First-principles data

formula  space group  system  functional  remark  result
CdZrBi  P4/nmm  -  PBEsol  -  density of states N(E) averaged over approximately E_F ± 0.4 eV 0.491 states/eV per atom
intermetallic Co2Ag5Al  P4mm  -  BEEF-vdW  -  density of states N(E) averaged over approximately E_F ± 0.4 eV 0.710 states/eV per atom; near-E_F spin polarization -36.03 %; maximum local spin moment 1.803 μ_B
intermetallic MnFe6Ga  P-6m2  -  r2SCAN  -  density of states N(E) averaged over approximately E_F ± 0.4 eV 0.670 states/eV per atom; near-E_F spin polarization -50.58 %; maximum local spin moment 3.836 μ_B
WMoGeSi3  Cmcm  -  HSE06  -  density of states N(E) averaged over approximately E_F ± 0.4 eV 0.068 states/eV per atom
intermetallic BaZnGa  P-6m2  V_Ga^{0} defect, 24-atom supercell  r2SCAN  -  density of states N(E) averaged over approximately E_F ± 0.4 eV 0.712 states/eV per atom
Cu2ZnSnSeTe3  Cm  neutral Sn vacancy, 32-atom cell  LDA  -  density of states N(E) averaged over approximately E_F ± 0.4 eV 0.453 states/eV per atom
intermetallic Pt12HfIn7  P3m1  middle dopant–dopant configuration  r2SCAN  -  density of states N(E) averaged over approximately E_F ± 0.4 eV 0.231 states/eV per atom
1T-PtSe2  P-3m1  Li substituting for Pt, 1 in 9  LDA  -  density of states N(E) averaged over approximately E_F ± 0.4 eV 0.313 states/eV per atom
intermetallic CoNi4Cu3  P2/m  V_Ni^{0} defect (next to 8 Cu and 4 Ni), 32-atom supercell  HSE12  doubtful: the run may have ended in a false, metastable or unconverged electronic or spin state  density of states N(E) averaged over approximately E_F ± 0.4 eV 0.225 states/eV per atom; near-E_F spin polarization -13.00 %; total magnetization of the cell 21.45 μ_B; maximum local spin moment 2.250 μ_B
cubic BaOsO3  -  -  r2SCAN  -  density of states N(E) averaged over approximately E_F ± 0.4 eV 0.342 states/eV per atom; near-E_F spin polarization -27.22 %; maximum local spin moment 1.014 μ_B
intermetallic Ag4AuSnBi2  P-4m2  -  r2SCAN  -  density of states N(E) averaged over approximately E_F ± 0.4 eV 0.344 states/eV per atom
Hf3Te2  I4/mmm  I substituting for Te, 1 in 10  LDA  -  density of states N(E) averaged over approximately E_F ± 0.4 eV 0.625 states/eV per atom
Ti4AuC2Sb  P-6m2  -  r2SCAN+SOC  -  density of states N(E) averaged over approximately E_F ± 0.4 eV 0.599 states/eV per atom
Sr2MgIn7  P-4m2  neutral Sr interstitial, 40-atom cell  MS-PBEl  -  density of states N(E) averaged over approximately E_F ± 0.4 eV 0.339 states/eV per atom
intermetallic Ta3Ru4Cu  Pmmm  -  r2SCAN  -  density of states N(E) averaged over approximately E_F ± 0.4 eV 0.384 states/eV per atom
intermetallic Sr2Au4Ga3Al  P-4m2  Ga_i^{0} defect, 30-atom supercell  rev-vdW-DF2  -  density of states N(E) averaged over approximately E_F ± 0.4 eV 0.401 states/eV per atom
palladium thallium fluoride PdTl2F5  P4/mmm  -  LDA  doubtful: the k-mesh, or the interpolation on it, may be too coarse  density of states N(E) averaged over approximately E_F ± 0.4 eV 0.111 states/eV per atom
intermetallic YPdAl  Pnma  -  HSE06  -  density of states N(E) averaged over approximately E_F ± 0.4 eV 0.387 states/eV per atom
La4Pt3Au  Pm-3m  -  HSE06  -  density of states N(E) averaged over approximately E_F ± 0.4 eV 0.393 states/eV per atom
Ta3AlB8  P6/mmm  neutral Ta-on-Al antisite, 48-atom cell  HSE06  -  density of states N(E) averaged over approximately E_F ± 0.4 eV 0.226 states/eV per atom
intermetallic Ti2RuPt5  Pbam  -  HSE12s  -  density of states N(E) averaged over approximately E_F ± 0.4 eV 0.414 states/eV per atom
titanium indium nitride Ti3InN2  P6_3/mmc  -  r2SCAN  -  density of states N(E) averaged over approximately E_F ± 0.4 eV 0.510 states/eV per atom
Mn3C  Pnma  -  r2SCAN  -  density of states N(E) averaged over approximately E_F ± 0.4 eV 1.077 states/eV per atom
barium magnesium palladium antimonide Ba2MgPd4Sb3  P-4m2  V_Pd^{0} defect (site 1 of 3), 40-atom supercell  r2SCAN+SOC  -  density of states N(E) averaged over approximately E_F ± 0.4 eV 0.452 states/eV per atom